formula & case & functional & remark & result \\
\hline
amorphous SiO2 with 4.1 OH per nm² & band of the Si-O stretch of OH bonded to Si (mixed with the motion of the slab's own bonds; the lower in wavenumber of 2 such; 4 modes per cell) at the reacting site before the step O-H* + O-Ru(C5H5)* → (O)2Ru* + CpH (earlier: RuCp2 binds at O-H and loses Cp as CpH), 1.5 nm² cell & r²SCAN+rVV10 & such values missed their lab check in r2SCAN+rVV10; one small patch, and a learned potential made the glass & lower end of the band's harmonic frequency range 909 cm⁻¹; highest harmonic frequency in the band 970 cm⁻¹; band position in the harmonic approximation with the electric vector perpendicular to the surface 956 cm⁻¹; ν̃_harm for in-plane polarised light 922 cm⁻¹ \\
InGaZnO$_4$ (amorphous, surface OH: 6.9 nm⁻²) & band of the antisymmetric deformation of CH3 bonded to C (4 modes per cell) at the reacting site before the step O-AlMe(OiPr)* + H2O → O-Al(OH)(OiPr)* + CH4 (earlier: AlMe2(OiPr) monomer binds at O-H and loses Me as CH4), 1.2 nm² supercell & r²SCAN+rVV10 & such values missed their lab check in r2SCAN+rVV10; one small patch, and a learned potential made the glass & lower end of the band's harmonic frequency range 1466 cm⁻¹; highest harmonic frequency in the band 1502 cm⁻¹ \\
Si(111) covered with hydrogen except at the reacting site & band of the rock of SiH3 bonded to Si (mixed with the motion of the slab's own bonds; 4 modes per cell) at the reacting site after the step Si2H6(g) → SiH3* + SiH3* (at two neighbouring top atoms (bare Si and bare Si)), 1.2 nm² supercell & r²SCAN+rVV10 & the product may have lower forms & lower end of the band's harmonic frequency range 512 cm⁻¹; highest harmonic frequency in the band 524 cm⁻¹ \\
β-Si$_3$N$_4$(10$\bar{1}$0) covered with NH$_2$ (4.5 nm⁻²) and NH (4.5 nm⁻²) & band of the symmetric N-H stretch of hydrogen-bonded NH2 bonded to Si (2 modes per cell) at the reacting site before the step N-H* + SiMe3(NMe2) → N-SiMe3* + HNMe2, 1.3 nm² supercell & r²SCAN+rVV10 & such values missed their lab check in r2SCAN+rVV10 & lower end of the band's harmonic frequency range 3424 cm⁻¹; highest harmonic frequency in the band 3430 cm⁻¹ \\